## ScMoSnN [P-6m2]
PBEsol results
bulk modulus: 152 GPa

## CaTiPt₂Sn [I4̄m2, #119]
PET-MAD-S 1.6 (machine-learned potential) results
bulk modulus: 112 GPa

## Mg₂Sc₂Zr [I4/mmm, #139]
HSE06 results
bulk modulus: 55 GPa

## Li₂TeI₆ [R3̄, #148]
rVV10 results
bulk modulus: 17 GPa

## Al₄As₂PSb [I4̄, #82]
GFN1-xTB (tight binding) results
bulk modulus: 70 GPa

## CdHgZnSe₃ [Cm, #8]
Stillinger-Weber (force field) results
bulk modulus: 57 GPa

## PtSi₄C₄Sn [P3m1, #156]
PET-OMat-S (machine-learned potential) results
bulk modulus: 158 GPa

## Sr₂Fe₂OS₂Cl₂ [I4/mmm, #139]
PBEsol results
bulk modulus: 66 GPa

## MgY₂SnN₄ [I4̄2m, #121]
HSE06 results
bulk modulus: 119 GPa

## Au₂MgSiO₄ [C2/m, #12]
PBEsol results
bulk modulus: 172 GPa

## Ti₃Pt₄ [I4/mmm, #139]
MACE-MPA-0 (machine-learned potential) results
bulk modulus: 166 GPa

## Ga₄In₂PSb₅ [P3m1, #156]
SG4 results
bulk modulus: 50 GPa

## KLaPo₂ [P6₃/mmc, #194]
PBEsol results
bulk modulus: 24 GPa

## Cd₆Te₅S [I222, #23]
PET-OMat-S (machine-learned potential) results
bulk modulus: 42 GPa

## Sr₄SbCl₅ [Immm, #71]
PBEsol results
bulk modulus: 30 GPa

## RbGeAs [P3m1, #156]
PBEsol results
bulk modulus: 33 GPa

## Mg₄SiGeO₈ [F4̄3m, #216]
MACE-MPA-0+D3(BJ) (machine-learned potential) results
bulk modulus: 164 GPa

## Be₂Cd₂HgTe₅ [R3m, #160]
PET-OMat-S+D3(BJ) (machine-learned potential) results
bulk modulus: 45 GPa

## ScGaAl₂N₄ [P4̄2m, #111]
PET-MAD-S 1.6+D3(BJ) (machine-learned potential) results
bulk modulus: 184 GPa

## rubidium tantalate [Cmmm, #65]
PBEsol results
bulk modulus: 145 GPa

## YCuMnGe₂ [I4̄m2, #119]
MACE-MPA-0 (machine-learned potential) results
bulk modulus: 90 GPa

## Cu₂CdSnSTe₃ [Cm, #8]
MACE-MPA-0 (machine-learned potential) results
bulk modulus: 44 GPa

## HfTa₂TiN₂ [Pm, #6]
PBEsol results
bulk modulus: 246 GPa

## Hf4AuZnN2 [P-6m2]
PET-MAD-S 1.6 (machine-learned potential) results
bulk modulus: 148 GPa